Computed values

An O atom (in C5H7O2; bonded to C, and to Si of the surface; one of 2 alike) of reacted acetylacetone (enol) (split into C5H7O2 (on Si) and H (on N)) on bare β-Si₃N₄ (101̄0) surface (at a coverage of 0.76/nm²) was studied in HSE06 ΔSCF on r²SCAN+rVV10 geometries (remark: not checked against measurements; other products may be lower; less sure, as electrons probably drifted into a level that the hole pulls down), where its ΔBE(O 1s) relative to gas-phase acacH (O bonded to C) equals 1.95 eV.
Cl–H bond scission in HCl* to give Cl* and H* on Si-terminated tetragonal WSi₂(112) in the presence of 7.2 preadsorbed N per nm² (simulation cell of 1.24 nm² in the surface plane) was studied in r²SCAN+rVV10//rev-vdW-DF2 (remark: the same calculation in rev-vdW-DF2 missed its lab check on clean surfaces' barriers; the surface itself rearranges; an adsorbed state may be short-lived; the saddle has no imaginary mode on a rigid slab), where its activation energy from the adsorbed reactant equals 0.21 eV.
freestanding 1T-HfS₂ monolayer with one Hf adatom was studied in r²SCAN+rVV10 (remark: such values missed their lab check), where its double donor level (2+/1+) above Ev equals 0.70 eV, its double donor level (2+/1+) below Ec equals 0.93 eV, its CTL (+2/+1) w.r.t. vacuum equals -6.01 eV, its donor level (1+/0) above Ev equals 1.09 eV, its donor level (1+/0) below Ec equals 0.54 eV and its CTL (+1/0) w.r.t. vacuum equals -5.62 eV.
Within r²SCAN+rVV10, the band of the O-H stretch of hydrogen-bonded OH bonded to Si (one mode per cell) at the reacting site before the step O-MoCl4* + BEt3 → O-MoEtCl3* + BEt2Cl (earlier: MoCl5 binds at O-H and loses Cl as HCl) on α-cristobalite SiO2(101) with 4.9 single silanols per nm² (1.6 nm² cell) (remark: such values missed their lab check in r2SCAN+rVV10; rough for a hydrogen-bonded group) is found to have a fundamental frequency in the Morse oscillator model of 3417 cm^-1.
A substitutional Nb impurity at the Si site (Nb(Si)) in zinc-blende SiGe (an ordered alloy, charge 0, spin 1/2, about D2d symmetry, nucleus: Si with 4 Ge at 2.39 to 2.40 Å, 7.85 Å from the atom with the most spin, mean of 8 alike) was studied in PBEsol on HSE06 geometries, where its Voronoi spin population of the atom equals 0.001 electrons.
The band of the bend of OH bonded to three La (mixed with the Hf-O stretch of O bonded to Hf and three La; skeletal bend at La bonded to eight O; the 2nd highest in wavenumber of 3 such; one mode per cell) at the reacting site after the step O-HfCl3* + H2O → O-HfCl2(OH)* + HCl (earlier: HfCl4 binds at O-H and loses Cl as HCl) on hydroxylated (0001) surface of hexagonal La₂O₃ with 10.0 OH groups per square nanometer (lateral cell size 1.2 nm²) was studied in DFT-PBEsol (remark: not checked against measurements; one of several forms of this termination; the product may have lower forms; less sure, as it couples to atoms that were held), where its IR band intensity per simulation cell (electric field along the surface normal) equals 62 km/mol.
A C–Ga defect pair (C(O)–Ga(Hf)) in HfZrO₄ (#7) (polar orthorhombic phase, alternating Hf/Zr (001) layers, charge state +1, O site coordinated by 2 Hf (2.12–2.24 Å) and 2 Zr (2.15–2.26 Å)) was studied in DFT-r2SCAN (remark: such values missed their lab check), where its initial-state O 1s BE shift vs. pristine bulk (one atom, 3.0 Å from defect center) equals 0.10 eV, its O 1s binding energy shift from the defect-free crystal in the initial-state approximation, for one atom 3.3 Å from the defect centre (lower value of 2 site types at this distance) equals 0.19 eV, its initial-state O 1s core-level binding energy shift relative to the pristine crystal for an atom 3.3 Å from the defect center (higher value of 2 inequivalent site types at that distance) equals 0.31 eV, its initial-state O 1s BE shift vs. pristine bulk (one atom, 3.4 Å from defect center) equals 0.10 eV and its initial-state O 1s BE shift vs. pristine bulk (one atom, 5.0 Å from defect center) equals 0.32 eV.
Within r²SCAN+rVV10, a free-standing (001) film of 6 cation layers cut from monoclinic (P21/c) HfO2 (2×1 cell, bare, doped with 1 Ti for Hf per 53 Å² cell, dopants in the outermost cation layer) (remark: not checked against measurements; includes a lasting rearrangement of the host) is found to have a dissolution energy of rutile TiO₂ with displaced host cations forming monoclinic HfO₂ of -0.574 eV per Ti and a change in E_vac(dopant side) − E_vac(far side) due to doping of 0.36 eV.
Within r²SCAN+rVV10//rev-vdW-DF2, the reaction Ru(CH3)Cp(CO)2* + H* → RuCp(CO)2* + CH4* on Ru(0001) precovered with 10.1 H per nm² (simulation cell of 1.59 nm² in the surface plane) (remark: the same calculation in rev-vdW-DF2 missed its lab check on clean surfaces' barriers; the search may have missed a lower arrangement of the layer) is found to have an Ea relative to separately adsorbed reactants of 1.27 eV.
Within DFT-HSE06, a near-interface V_O–H complex for Hf₀.₅Zr₀.₅O₂/SiO₂ on Si(001) (0.1 Angstrom into the amorphous Hf₀.₅Zr₀.₅O₂ layer from interface 2, the first SiO₂–Hf₀.₅Zr₀.₅O₂ interface) (remark: one site in one model) is found to have a total spin magnetisation in charge state +1 of 0.00 Bohr magnetons, a length of the shortest bond formed by the H atom, with Zr, charge state +1 of 2.055 Å and a net atomic charge on the H atom from IAO population analysis, charge state +1 of -0.31 e.
The etch reaction HfF4(s) + 4 CF3COOH(g) → Hf(CF3COO)4(g) + 4 HF(g) of bulk HfF4 (C2/c) was studied in RPBE//r²SCAN+rVV10 (remark: only r2SCAN+rVV10 has a lab check's verdict), where its total reaction energy per atom removed equals 2.22 eV.
Within DFT-HSE06, a Si atom (bonded to 3 N at 1.77 to 1.85 Å; 0.0 Å from the defect's centre; 5.2 Å into the amorphous Si3N4 from the interface at the N face (000-1) of GaN) at a Si dangling bond (backed by three N) (charge -1; 5.2 Å into the amorphous Si3N4 from the interface at the N face (000-1) of GaN) in a stack of Si₃N₄/GaN system (polar GaN orientations) (remark: one small model of the interface) is found to have a silicon partial atomic charge (IAO scheme, ground state) of 0.68 e.
Brittle cleavage parallel to the (100) crystallographic plane of Pt₃Ti (#221) (L1₂ structure, cleaved between planes 1.96 Å apart, mixed Pt–Ti termination on one face and pure Pt on the other) was studied in DFT-r2SCAN, where its decohesion stress at 1.4 Å opening without atomic relaxation equals 17.5 GPa, its decohesion stress at 1.9 Å opening without atomic relaxation equals 8.78 GPa, its decohesion stress at 2.6 Å opening without atomic relaxation equals 3.12 GPa and its decohesion stress at 3.6 Å opening without atomic relaxation equals 0.67 GPa.
A Ga atom (neighbours O at 1.82, 1.83, 1.84 and 1.98 Å; nearest metal Ga at 2.78 Å; 1.79 Å from the defect) at an O vacancy (charge +2; the missing O was bonded to 1 In and 2 Ga; nearest metals Ga at 1.8 Å, In at 2.4 Å, Ga at 2.7 Å, Ga at 3.2 Å and In at 3.6 Å) in non-crystalline In–Ga–Zn oxide with [In]:[Ga]:[Zn] = 1:1:2 was studied in DFT-r2SCAN (remark: such values missed their lab check; a learned potential made the glass), where its C_Q (e²qQ/h) of ⁷¹Ga equals 27.5 MHz and its quadrupolar asymmetry parameter ηQ equals 0.41.
Within DFT-HSE06, a substitutional As impurity at the Zr site (As(Zr)) in m-ZrO₂ (total magnetization (μB): 1 for q = 0, 0 for q = -1) (remark: one charge is never the lowest (negative U)) is found to have an acceptor level (0/1−) above Ev of 1.82 eV and an acceptor level (0/1−) below Ec of 3.47 eV.
A substitutional Cu impurity at the Al site (Cu(Al)) in alpha-Al₂O₃ (total magnetization (μB): 1 for q = +1, 2 for q = 0) was studied in DFT-HSE06, where its donor level (1+/0) above Ev equals 0.33 eV and its donor level (1+/0) below Ec equals 7.78 eV.
Within HSE06 (partly with r²SCAN force constants) + T-matrix and Boltzmann transport, a substitutional Ag impurity at the Al site (Ag(Al)) in wurtzite AlN (defects with charge +1 and 3 unpaired electrons, no phonon scattering by free carriers, mean over crystal directions) (remark: the same calculation in r2SCAN missed its lab check on dopants that give free carriers; the defect's scattering is probably a little low; leaves out scattering by the defect's spin or reorientation; from a small supercell, whose images affect the defect strongly) is found to have a defect concentration for a 10% reduction in lattice thermal conductivity at 300 K of 2.2e+18 cm⁻³ and a defect concentration for a 50% reduction in lattice thermal conductivity at 300 K of 4.4e+19 cm⁻³.
C substituting for O together with added H near the amorphous SiO₂/amorphous InGaZnO₄ interface (structural model 2) (z = 1.7 Å into amorphous SiO₂, with z = 0 at interface 1) was studied in DFT-r2SCAN (remark: one site in one model; includes a wider rearrangement of the stack; an unsure charge correction; not checked against measurements), where its Eb(H) referenced to H interstitial 5.0 Å inside a-SiO₂, bound > 0, EF = midgap of a-InGaZnO₄ equals 0.21 eV.
A Sb-vacancy complex (Sb(Ge)–V(Ge)) in diamond-cubic Ge (#227) (at the measured lattice, charge 0, spin 1/2, about Cs symmetry, nucleus: Sb with 3 Ge at 2.64 to 2.66 Å, part of the defect, 3.56 Å from the atom with the most spin) was studied in DFT-HSE06 (remark: the isotropic part lacks core polarization), where its A_iso(¹²¹Sb) equals 325 MHz and its axial component (A∥ − A_iso)/2 of the antimony-121 hyperfine tensor equals -12.7 MHz.
The reaction In-O + H2S → In-SH + H-O of one molecule with one In-O bond in amorphous InGaZnO4 (at one 2.19 Å bond picked as typical, with the attacked In bonded to 6 O, and the leaving O to 4 In at angles of 108°, 112° and 139° to the bond, at the transition state) was studied in r²SCAN+rVV10 (remark: a learned potential made the glass; other bonds change too; the attacked bond doesn't fully break), where its imaginary-mode wavenumber with the rest of the host held rigid equals 219 cm^-1, its In(attacked)–O(leaving) distance equals 2.38 Å, its r(In_attacked–S_molecule) equals 2.71 Å, its separation of the migrating hydrogen from the molecule-derived sulfur equals 1.37 Å and its separation between the departing oxygen and the hydrogen being transferred equals 1.64 Å.
B₂H₆ on pristine rutile-type SnO₂(110) (0.78 intact molecules per nm²) was studied in r²SCAN+rVV10 (remark: at best metastable, as a reacted form is lower in r2SCAN+rVV10), where its adsorbate charge state from Bader charge analysis (net charge, electron gain negative) equals 0.10 e and its vacuum-level change caused by the adsorbate equals -0.54 eV.
Within HSE06 on r²SCAN geometries, an O atom (bonded to 3 Ga; 3.15 Å from the defect) at an O vacancy (charge 0; the missing O was bonded to 2 In and 1 Ga; nearest metals In at 1.8 Å, Ga at 1.8 Å, In at 2.5 Å, Ga at 3.6 Å and Ga at 3.6 Å) in a-In-Ga-O (cation ratio In:Ga = 1:2) (remark: such values missed their lab check; a learned potential made the glass) is found to have an oxygen-17 quadrupolar coupling C_Q of 5.02 MHz.
Within r²SCAN+rVV10, an O atom (in C6H15O3Ti; bonded to C and Ti; one of 2 alike) of the adsorbed product of the step O-H* + Ti(OEt)4 → O-Ti(OEt)3* + EtOH on hydroxyl-covered anatase TiO₂(001) with a terminal OH density of 4.7 × 10¹⁴ cm⁻² (at a coverage of 0.78/nm²) (remark: the real surface's full reconstruction is left out; the product may have lower forms) is found to have a bond length d(O-C) of 1.41 Å, a bond length d(O-Ti) of 1.78 Å and a height relative to the topmost heavy atom of the surface before adsorption of 2.3 Å.
The reaction Ge-Se + CH3OH → Ge-OCH3 + H-Se of one molecule with one Ge-Se bond in amorphous GeSe (at one 2.42 Å bond picked as typical, with the attacked Ge bonded to 3 Se and 1 Ge, and the leaving Se to 2 Ge at an angle of 93° to the bond) was studied in PBE0-D3(BJ) on r²SCAN+rVV10 geometries (remark: not checked against measurements; a learned potential made the glass), where its ΔE(free molecule + empty glass → pre-reaction complex) equals 1.03 eV.